First-principles data

HSE06 on r2SCAN geometries run on InGaZnO4 (amorphous, quench rate = 3 K/ps), O atom (bonded to 1 In, 1 Ga and 2 Zn at 1.86 to 2.23 Å), defect-free quenched configuration #2 (remark: such values missed their lab check; a learned potential made the glass) finished: C_Q (e²qQ/h) of ¹⁷O = 3.28 MHz